HISS gives Fe7Pd9 (I4/mmm) (remark: not the ground state) a magnetic moment of 0.25 μB per atom.